Calculated properties

## BaBiCuSe₃ [P2₁/m]
r²SCAN+rVV10 results
electron effective mass m*: 0.34 m_0

## KZnRuCl₆ [P312]
r²SCAN+rVV10 results
electron effective mass m*: 21.00 m_0

## Y4U2O11 [C2]
r²SCAN+U results
electron effective mass m*: 28.00 m_0

## CuNbO₃Cl [P-1]
r2SCAN meta-GGA results
electron effective mass m*: 7.50 m_0

## chalcopyrite Ga₀.₅Al₀.₅N
r2SCAN meta-GGA results
electron effective mass m*: 0.27 m_0

## C₄H₁₁GaN₂S₂ [P2₁/c]
r²SCAN+rVV10 results
electron effective mass m*: 2.90 m_0

## K₃InBr₄ [I4/mmm]
r²SCAN+rVV10 results
electron effective mass m*: 0.48 m_0

## NaSb₃O₄Cl₂ [Amm2]
r2SCAN meta-GGA results
electron effective mass m*: 0.62 m_0